DFT results

Compound & Space group & Method & Result \\
\hline
InNbZr₂ & P4/mmm & DFT-r2SCAN & width of the hyperbolic frequency range 0.00 eV; average imaginary part of the interband relative permittivity (800–2500 nm) 42 \\
PdSc₂ & Fd3̄m & DFT-r2SCAN & reflectance dip wavelength 400 nm; reflectivity at the dip 41 % \\
AuCuGaSc & F4̄3m & DFT-r2SCAN & bulk modulus B 121 GPa \\
Ca₂GaIr₄P₃ & P4̄m2 & DFT-r2SCAN & Ir 5d electron count per atom (filled states) 8.1; occupied Ir 5d band center relative to the Fermi level -3.50 eV; Ga 4s electron count per atom (filled states) 1.2; occupied Ga 4s band center relative to the Fermi level -7.45 eV; Ga 4p electron count per atom (filled states) 2.2; occupied Ga 4p band center relative to the Fermi level -4.24 eV \\
marcasite-type As₂Os & - & DFT-r2SCAN & avg. Bader vol. (Os) 17.2 Å3; avg. Bader vol. (As) 17.0 Å3 \\
Al5P3Se3 & Pmm2 & DFT-r2SCAN & volume per atom 22.5 A^3/atom \\
Fe₄Ga₁₁Mn₉ & Cmmm & DFT-r2SCAN & mean Bader charge on manganese atoms 0.35 e; mean Bader charge on iron atoms -0.03 e; mean Bader charge on gallium atoms -0.27 e \\
AuIrS₂ & C2/c & r2SCAN shifted to the HSE06 gap & refractive index for 589 nm light polarised parallel to the b-axis 3.99; n at 589 nm along the indicatrix axis 28° from the crystallographic c axis 4.19; refractive index for 589 nm light polarised at an angle of 11° to the a-axis 4.74 \\